First-principles data

Σ13 (111) twist grain boundary in fcc Cu; r²SCAN + Landauer transport (remark: this method missed its lab check); resistance-area product 0.115 fΩ m²; mean electron reflection probability 11.4 %; area-normalized Landauer conductance 0.9890 ×10¹⁵ S/m²
LuAg2 (space group I4/mmm), DFT-r2SCAN optimised crystal structure; r²SCAN + Boltzmann transport with a constant mean free path (remark: this method missed its lab check); Hall carrier density at 295 K from the absolute value of the average Hall coefficient 6.27 ×10²² cm⁻³; Hall mobility per nm of mean free path at 295 K 0.619 cm²/(V s)
adsorbed SiF(CH3)3 on Mo(110); rev-vdW-DF2; ZPE change on adsorption 0.01 eV; net Bader charge of the adsorbate -0.07 e; work function shift on adsorption at 1 adsorbate per 1.12 nm² -0.96 eV; maximum harmonic vibrational wavenumber of the adsorbate 3024 cm-1
NH2 adsorbed on chlorinated rutile TiO2(110), with 2.6 terminal Cl and 2.6 bridging Cl per nm², coverage 0.87 per nm², intact; r²SCAN+rVV10; closest bonding distance of adsorbate N to surface Ti 2.14 Å; shortest N-H···Cl hydrogen bond length, from adsorbate H to acceptor Cl 2.57 Å; largest change in N-H bond length on adsorption -0.008 Å
B in place of one Al atom 4.0 Å below the Al-terminated Al3Ti(110) surface; BEEF-vdW on rescaled rev-vdW-DF2 geometries (remark: the same calculation in rev-vdW-DF2 missed its lab check on pure metals); E_subst for B replacing Al, with μ(B) = E(BH3, gas) − (3/2)E(H2, gas) and μ(Al) = E(solid Al) per atom 0.60 eV
bare Rh(111), C atom (bonded to 2 O and C) of intact adsorbed EtCOOH, coverage 1.01 per nm²; RPBE ΔSCF on r²SCAN+rVV10 geometries (remark: not checked against measurements); C 1s CLS (reference: C bonded to 2 O and C in gas-phase C2H5CO2H, work function φ of the adsorbate-free surface added) -2.33 eV
zirconium(IV) oxide (space group P4_2/nmc), Ta interstitial defect (Ta_{i}); r²SCAN with HSE06 band edges (remark: a lower state may be missing; spin-orbit coupling matters here, and is left out; less sure for a partly filled d or f shell; the host's gap may be too narrow); E(3+/+) - E_VBM 3.61 eV; E_CBM - E(3+/+) 2.10 eV
gas-phase DEA reaction AlBr3 + e⁻ → AlBr2 + Br⁻; B2GP-PLYP-D3(BJ)//ωB97X-D3(BJ) (remark: not checked against measurements); 0 K thermochemical threshold energy 0.91 eV
gas-phase reaction TiF2(OH)2 → TiF(OH)2 + F; CCSD(T)//PBE0-D3(BJ); ΔH_diss(298 K) of the bond 555.4 kJ/mol
amorphous Ga2O3, Ga atom (bonded to 4 O; to 5 O without the defect; 2.48 Å from the defect) at an O vacancy (charge 0; the missing O was bonded to 3 Ga; nearest metals Ga at 1.5 Å, Ga at 1.6 Å, Ga at 2.5 Å, Ga at 3.3 Å and Ga at 3.3 Å); DFT (r2SCAN) (remark: such values missed their lab check; a learned potential made the glass; the sign means little, as η is near 1); gallium-71 quadrupolar coupling C_Q -17.9 MHz; electric-field-gradient (EFG) asymmetry η 0.93
the reaction Ru(cod)(CO)3* → Ru(cyclo[CCH2CH2CHCHCH2CH2CH])(CO)3* + H* on Ru(0001), cod: 1,5-cyclooctadiene; RPBE//rev-vdW-DF2 (remark: a ligand is bound by another atom than usual); forward activation barrier from the adsorbed reactant 0.68 eV
amorphous indium-zinc oxide (1:5 In:Zn), Zn atom (with a share of the trapped electrons; neighbours O at 1.94, 1.98 and 2.06 Å; nearest metal In at 2.85 Å; 4.37 Å from the defect) at interstitial H (charge -1; as a hydroxyl; nearest metals Zn at 2.3 Å, Zn at 2.4 Å, Zn at 2.4 Å, Zn at 2.5 Å and In at 2.8 Å); HSE06 on r²SCAN geometries (remark: such values missed their lab check; a learned potential made the glass; it may ionize in a larger cell; metals trap two of the electrons, and in HSE06 such forms are almost never as stable as charge +1); zinc-67 quadrupolar coupling C_Q -19.2 MHz; electric-field-gradient (EFG) asymmetry η 0.66
monoclinic hafnium(IV) oxide (space group P2_1/c), F-on-O substitution (F_{O}), charge -1, at a 3-fold site of O, C1 symmetry, atom: the defect's F, with 3 Hf and 2 O as neighbours; DFT (r2SCAN); Einstein wavenumber ν̃_E in the stiffest direction with the remaining atoms held fixed 442 cm-1; Einstein wavenumber along the intermediate principal axis (all other atoms fixed) 350 cm-1; Einstein wavenumber along the softest principal axis (all other atoms fixed) 217 cm-1
amorphous InGaZnO4 cooled from the melt at 3 K/ps, Ga atom (bonded to 4 O at 1.84 to 1.93 Å) (the higher in coupling of 2 such), pristine, quenched model 4; r²SCAN with semicore states (remark: such values missed their lab check; a learned potential made the glass); gallium-71 quadrupolar coupling C_Q 14.6 MHz
a-In–Ga–Zn–O with cation ratio In:Ga:Zn = 5:1:3, O atom (bonded to 3 In; 2.90 Å from the defect) at interstitial H (charge +1; as a hydroxyl; nearest metals Zn at 2.4 Å, In at 2.7 Å, In at 2.9 Å, In at 2.9 Å and In at 2.9 Å); LAK on r²SCAN geometries (remark: such values missed their lab check; a learned potential made the glass; includes a lasting rearrangement of the glass); ¹⁷O quadrupole coupling constant (C_Q) 5.22 MHz
fcc Cu(111) / Ir2Si-terminated MnP-type IrSi(101) junction, written bottom/top, 10:2 surface unit cells matched, mismatch strain up to 2.2%, each crystal twisted by 7° from the previous one (close-packed rows); DFT (r2SCAN) (remark: an idealized interface); net Bader charge of the lower Cu normalized to interface area 1.0 e/nm²; Bader net charge per unit area, upper IrSi -1.0 e/nm²
single Hf atom on free-standing ML 1T-PtS2 with a top-bottom S vacancy pair at the shortest possible separation; r²SCAN+rVV10 (remark: not checked against measurements; may not be converged; the empty opening is metastable; a trap on the path costs more to leave; leaving the opening costs more); penetration barrier through the sheet from the landing site 0.22 eV
moly disilicide (space group I4/mmm), free-standing (110) slab, 0.45 nm thick,, 2 monolayers; DFT (r2SCAN) (remark: this method missed its lab check on elements' work functions); Φ 4.13 eV
(10-10) face of GaN whose topmost Ga atoms each carry one NH2 and whose topmost N atoms each carry one H, band of the rock of NH2 bonded to Ga (mixed with the wag of NH2 bonded to Ga; 6 modes per cell), in-plane cell area of 1.0 nm²; DFT-PBEsol (remark: not checked against measurements); per-cell infrared absorption intensity for light polarized normal to the surface 1.8 km/mol
gas-phase dissociation disilazane⁺ → SiH3NHSiH2 + H⁺; ωB97M-V//ωB97X-D3(BJ) (remark: not checked against measurements); ΔE of dissociation at 0 K 8.09 eV
SiH2Cl on the Si-terminated (021) facet of TiSi2 in the C49 structure (axis convention a < c < b); optB88-vdW//rev-vdW-DF2 (remark: the same calculation in rev-vdW-DF2 missed its lab check); formation energy taking SiH4(g), HCl(g) and H2(g) as reference states -1.73 eV
c-elemental silicon, complex formed by a Fe interstitial defect and a substitutional Zn impurity (Fe_{i}–Zn_{Si}), charge q = 0, electron spin 2, symmetry ≈ Cs; r²SCAN on HSE06 geometries; total spin-up minus spin-down population of the Fe atoms 2.85 electrons; total spin-up minus spin-down population of the Si atoms 1.04 electrons; total spin-up minus spin-down population of the Zn atoms 0.10 electrons
Al5W (space group P6_322), 0.2 atomic percent excess tungsten; r²SCAN + dilute-defect thermodynamics (remark: this method missed its lab check on diffusion in compounds; a lower path may exist; may depend on the cell's size); effective activation energy of diffusion perpendicular to the c axis at 300 °C, W interstitial mechanism, formation and migration included 6.02 eV
elemental iron (space group Im-3m), under [100] uniaxial tensile stress; DFT-PBEsol (remark: functionals differ widely for this metal); true stress at 1% tensile strain 2.00 GPa; true stress at 2.5% tensile strain 4.66 GPa; true stress at 5% tensile strain 8.41 GPa; true stress at 7.5% tensile strain 10.9 GPa; true stress at 10% tensile strain 12.6 GPa; true stress at 12.5% tensile strain 14.6 GPa
reaction Al(N(CH3)2)(C2H5)2* → Al(N(CH3)2)(C2H5)* + C2H5* on Al/Sc-terminated Al3Sc(111); RPBE//rev-vdW-DF2; forward activation barrier from the adsorbed reactant 0.54 eV; apparent activation energy relative to the gas-phase reactant 0.24 eV
H2O adsorbed on β-Si3N4(0001) carrying 6.0 F atoms and 6.0 NH groups per square nanometre, adsorbed without dissociation, 0.67/nm²; RPA+rSE@PBEsol//r²SCAN+rVV10 (remark: not checked against measurements); adsorption energy E_ads (negative = exothermic) -0.41 eV
N(Si)2 dangling-bond defect near the Si(001)/Si3N4 interface, 1.6 Å into the amorphous Si3N4 from interface 1, total charge 0, reaction: N• + H2 → N-H + H; LC-ωPBE + transition-state theory with a kT/h prefactor (remark: one path at one site in one model; the dangling bond's spin starts on another atom; the bonds that change differ from those named; not checked against measurements); order of magnitude, log10(k/s⁻¹), of the forward rate with zero-point vibrational energy correction at 125 °C -3.6; order of magnitude, log10(k/s⁻¹), of the forward rate with zero-point vibrational energy correction at 400 °C 3.4; log10 of the ZPE-corrected reverse rate constant in s⁻¹ at 125 °C -0.9; log10 of the ZPE-corrected reverse rate constant in s⁻¹ at 400 °C 5.0
gas-phase dissociative electron attachment e⁻ + Mo(NtBu)(NH2)2 → Mo(NtBu)(NH2)⁻ + NH2; PBE0-D3(BJ)//ωB97X-D3(BJ) (remark: not checked against measurements; a ground state's spin is unsure); 0 K thermochemical threshold energy 2.62 eV
boron nitride (space group F-43m), W interstitial defect (W_{i}); r²SCAN with HSE06 band edges (remark: a lower state may be missing; not converged with the cell's size; spin-orbit coupling matters here, and is left out; less sure for a partly filled d or f shell; the host's gap may be too narrow); E(+/0) - E_VBM 2.59 eV; E_CBM - E(+/0) 3.20 eV
a-In–Ga–Zn–O with cation ratio In:Ga:Zn = 2:1:1, O atom (neighbours Ga at 1.87 Å (which has 5 O), In at 2.09 Å (4 O), In at 2.19 Å (5 O); 1.52 Å from the defect) at an O vacancy (charge +2; the missing O was bonded to 2 In, 1 Ga and 1 Zn; nearest metals In at 2.1 Å, Zn at 2.4 Å, Ga at 2.4 Å, In at 2.7 Å and In at 3.5 Å); LAK ΔSCF on r²SCAN geometries (remark: not checked against measurements; a learned potential made the glass; the structure isn't a minimum in HSE06; without the cell's charged background, about 0.2 eV higher per unit of positive charge); O 1s core-level binding energy shift relative to the O average in the defect-free film 0.67 eV
Si22C22O33H66 model of organosilicate glass (SiCOH) with a methyl-to-silicon ratio of 1, reaction Si-O + HCl → Si-Cl + H-O of one molecule with one Si-O bond, average of 3 typical bonds; rev-vdW-DF2 on r²SCAN+rVV10 geometries (remark: the same calculation in r2SCAN+rVV10 missed its lab check on reaction energies; the glass is a bond-switching model); ΔE_rxn (vs. free molecule + empty glass, negative = favourable) 0.28 eV
Q³ α-cristobalite SiO2(101) surface (4.9 SiOH nm⁻²), band of the bend of OH bonded to Si (mixed with the Si-O stretch of OH bonded to Si; the lower in wavenumber of 2 such; 2 modes per cell) at the reacting site before the step O-H* + MoOCl4 → O-MoOCl3* + HCl, in-plane cell area of 1.6 nm²; DFT-PBEsol (remark: not checked against measurements; rough, from few k-points); infrared intensity per cell, sum of the two in-plane polarizations 110 km/mol